Simulation summary

Formula & Symmetry & Case & Functional & Result \\
\hline
ordered PbS0.5Te0.5 & Pmm2 & +3% (100) biaxial strain, out-of-plane dimension fixed & r²SCAN & mean nearest-neighbor separation 2.980 Å; shortest bond length from S to its first coordination sphere 2.823 Å; longest S–X distance (X = first-shell neighbor) 3.713 Å \\
Ga3AsSb2 & I-4m2 & in the unit cell of In3AsSb2 & LDA & mean nearest-neighbor separation 2.720 Å; Ga-site bond length averaged over the 4 nearest neighbours 2.738 Å \\